Calculated properties

[DD-RSH-CAM] rhombohedral MoS2, substitutional Sr on the Mo site: distance from the Sr atom to its nearest neighbour, S (charge 0) = 2.69 Å, displacement of the Sr atom from the lattice site (charge 0) = 0.13 Å, distance from the Sr atom to its nearest neighbour, S (charge -1) = 2.70 Å, displacement of the Sr atom from the lattice site (charge -1) = 0.06 Å, distance from the Sr atom to its nearest neighbour, S (charge -2) = 2.68 Å, displacement of the Sr atom from the lattice site (charge -2) = 0.03 Å